## Y5AsSb4 (1 0 0) [I4/mmm], film 4.3 angstroms in thickness
HSE06 results
ionization potential: 4.58 eV